Q: What does vdW-DF2 give for the (1 0 0) facet of Lu1 Pb2 in I4/mmm, #139 (9.6 Å film) (remark: doubtful: it includes the strain energy of another functional's geometry)?
A: The surface energy is 0.61 J m-2.